First-principles data

| Formula | Theory | Relative energy (starting structure = 0) [eV] |
|---|---|---|
| Si: silicon with 1 Ga added and 3 Si removed, structure d5f296 | r²SCAN | -0.62 |